First-principles data

alpha-quartz GeO2 (space group No. 152), (F_{O} + F_{O}) complex, charge +1, spin 1/2, about C1 symmetry, nucleus: F with 1 Ge at 1.79 Å, part of the defect, 2.18 Å from the atom with the most spin / r²SCAN on HSE06 geometries (remark: this charge is never the stable one; in a test radical the isotropic part was over 25% off the all-electron value) / isotropic ¹⁹F hyperfine coupling constant: 763 MHz / axial component b of the fluorine-19 hyperfine interaction (A∥ = a_iso + 2b): 155 MHz
zircon-type ZrSiO4, F_{O}, charge 0, spin 1/2, about Cs symmetry, nucleus: F with 1 Si at 1.65 Å and 1 Zr at 2.28 Å, part of the defect, 2.83 Å from the atom with the most spin / DD-PBE0 on HSE06 geometries (remark: this charge is never the stable one) / isotropic ¹⁹F hyperfine coupling constant: 535 MHz / axial component b of the fluorine-19 hyperfine interaction (A∥ = a_iso + 2b): 28.1 MHz / integrated spin magnetization in the atom's Voronoi volume: 0.058 electrons
theta-Al2O3, (F_{O} + F_{O}) complex, charge +1, spin 1/2, on the O site with 3 Al at a mean 1.83 Å and the O site with 3 Al at a mean 1.79 Å, about C1 symmetry, nucleus: F with 3 Al at 1.84 to 1.98 Å, part of the defect, 1.9 Å from the atom with the most spin / PBEsol on HSE06 geometries (remark: this charge is never the stable one; in a test radical the isotropic part was over 25% off the all-electron value) / isotropic ¹⁹F hyperfine coupling constant: 1592 MHz / axial component b of the fluorine-19 hyperfine interaction (A∥ = a_iso + 2b): 112 MHz
monoclinic HfO2 (space group P21/c), Ti on Hf's site next to interstitial F, charge -2, spin 1/2, about C1 symmetry, nucleus: F with 3 Hf at 2.19 to 2.37 Å and 5 O at 2.28 to 2.52 Å, part of the defect, 3.25 Å from the atom with the most spin / r²SCAN on HSE06 geometries (remark: in a test radical the isotropic part was over 25% off the all-electron value) / isotropic ¹⁹F hyperfine coupling constant: 1.31 MHz / axial component b of the fluorine-19 hyperfine interaction (A∥ = a_iso + 2b): 3.51 MHz